* Zr2TiSn2Se10 in P3m1: HSE03 calculated energy band gap 0.62 eV
* In2O3 in Cmc21: HSE06 calculated energy band gap 2.71 eV [experiment: In2O3 (bixbyite, Ia-3): band gap = 2.9 eV (direct)]
* tetragonal ordered Mg0.2Hg0.8S0.2Te0.8 in I-4m2: vdW-DF3-opt1 calculated energy band gap 0.00 eV
* orthorhombic TiSi3C4 in Amm2: sX-LDA calculated energy band gap 2.13 eV